crystal & case & theory & remark & log10[uptake rate on Mo(110) / uptake rate on Si3N4] at 250 °C & log10[uptake rate on Mo(110) / uptake rate on Si3N4] at 400 °C & log10[uptake rate on Mo(110) / uptake rate on Si3N4] at 550 °C \\
\hline
pristine Mo(110) compared with an amorphous Si3N4 surface carrying 4.3 NH2 and 4.3 NH groups per nm² & initial uptake of MoO2Cl2 after the inhibitor hexafluoroacetylacetone (enol) (100 Pa; a full layer wherever it stays), precursor pressure of 10 Pa & transition-state theory on optB88-vdW//r²SCAN+rVV10 (no better than guessing on published processes) & r2SCAN+rVV10 missed its lab check on sticking probabilities; first steps on ideal surfaces, not a film's selectivity; one patch of a glass that a learned potential made; the slab has a lower form; this approach missed its lab check on selectivity; uptake on Mo(110) is rough; uptake on Si3N4 may be too high & -2.5 & -1.8 & -1.3 \\